DFT results

monoclinic HfO2 in P21/c, Ta on Hf's site next to Y on Hf's site, charge -1, spin 1/2, about C1 symmetry, nucleus: O with 1 Hf at 2.00 Å, 1 Ta at 2.02 Å and 1 Y at 2.28 Å, 2.02 Å from the atom with the most spin
functional: HSE06 hybrid DFT
¹⁷O principal hyperfine coupling constant (smallest in magnitude): -2.86 MHz
intermediate-magnitude principal value of the ¹⁷O hyperfine tensor: 8.14 MHz
principal component of A(¹⁷O) with the largest absolute value: 8.86 MHz
core spin-polarisation contribution to A_iso(¹⁷O): 1.04 MHz

α-Al2O3 in #167, complex of substitutional Hf on the Al site and a vacancy on the Al sublattice (HfAl–VAl), charge +1, spin 3/2, about C1 symmetry, nucleus: O with 3 Al at 1.84 to 2.00 Å, 3.06 Å from the atom with the most spin
functional: HSE06 hybrid DFT
remark: the ground state is unsure
¹⁷O principal hyperfine coupling constant (smallest in magnitude): 22.1 MHz
intermediate-magnitude principal value of the ¹⁷O hyperfine tensor: 22.2 MHz
principal component of A(¹⁷O) with the largest absolute value: -93.8 MHz
core spin-polarisation contribution to A_iso(¹⁷O): 32.4 MHz